Calculated properties

r2SCAN run on Hf2PdAu3 (P4mm), Zr substituting for Hf (next to 9 Au and 1 Pd), 1 in 8 finished: energy of substitution = -0.04 eV
PBEsol run on KLiZnTe2 (No. 119), neutral vacant K site (Va(K)), 25-atom supercell, elemental reference states finished: formation energy = 2.73 eV
r2SCAN run on Ta4Nb2C3 (No. 156), neutral Ta antisite on the Nb site (Ta(Nb)) (site 1 of 2), 36-atom supercell, elemental reference states finished: formation energy = -0.16 eV
PBEsol run on Co4Ga3Ge (No. 123) finished: bulk modulus B = 194 GPa
HSE06 run on MgZnSe2(100) slab (No. 31), 4.1 Å thick film finished: theoretical band gap = 3.75 eV
r2SCAN+D3(BJ)-ATM run on SrLa2ZrO6 (No. 146), vanadium atom occupying a Zr lattice site, substitution level 1/4 finished: M_tot per cell = 1 μ_B, maximum site-projected spin moment = 0.838 μ_B
r2SCAN run on Rh3Ni(111) slab (No. 221), 4.3 Å thick film finished: theoretical band gap = 0.00 eV
GAM run on PtAu2 (P-3m1), (11-20) surface, 5.7 Å film finished: E_vac − E_F = 4.91 eV
HSE06 run on YNb2Ru3 (No. 123) finished: theoretical band gap = 0.00 eV
PBEsol run on RhTeBr, sheet finished: conduction band minimum below the vacuum level = 5.16 eV
HSE06 run on Pd8Al7Ga (No. 65), intermediate pair (remark: doubtful: it includes the strain energy of another functional's geometry) finished: pair interaction energy E_int (negative values indicate attraction) = 0.000 eV
PBE0-1/3 run on In3AlGaP5 (No. 6) finished: theoretical band gap = 2.96 eV
PBEsol run on Cu2In2Sb(100) slab (No. 12), 12.8 Å thick film finished: surface energy per unit area = 0.57 J/m^2
r2SCAN+rVV10 run on RbFeO6I(11-20) slab (No. 149), 5.0 Å thick film finished: VBM depth below vacuum = 7.04 eV
r2SCAN run on Zr3Nb2MoN6 (No. 187), neutral vacant N site (Va(N)) (site 2 of 3), supercell of 48 atoms finished: mean density of states in a window of roughly ±0.4 eV centred on E_F = 0.440 states/eV per atom
BEEF-vdW run on CaNiAsN(100) slab (No. 129), 7.3 Å thick film (remark: doubtful: it includes the strain energy of another functional's geometry) finished: surface energy per unit area = 1.08 J/m^2